At the r2SCAN+rVV10 level, the band of the symmetric Si-C stretch of CH3 bonded to Si (mixed with the symmetric Si-O stretch of O bonded to two Si; one mode per cell) at the reacting site before the step O-SiMe3* + Si2Cl6 → O-Si(SiCl3)Cl2* + SiMe3Cl (earlier: SiMe3(NMe2) binds at O-H and loses NMe2 as HNMe2; SiCl3 = trichlorosilyl) on α-cristobalite SiO2(101) with 4.9 single silanols per nm² (1.6 nm² cell) (remark: not checked against measurements; less sure, as it couples to atoms that were held) shows an integrated IR absorption intensity per cell, polarised along the surface normal of 5.7 km/mol.